Computed values

Task: estimate the DFT-r2SCAN result for CsTe$_{2}$S$_{4}$ (space group P2$_{1}$/c).
Answer: magnetization M 0.00 μ_B/atom

Q: What does DFT-HSE06 give for LiNi3AlO5 (space group Cm)?
A: The magnetization M is 0.00 μ_B/atom.

Q: What does DFT-r2SCAN give for Fe2VGa (space group Fm-3m)?
A: The magnetization M is 0.00 μ_B/atom.

Task: estimate the DFT-r2SCAN result for Ta$_{3}$Al$_{2}$Si$_{4}$ (space group Fddd).
Answer: magnetization M 0.00 μ_B/atom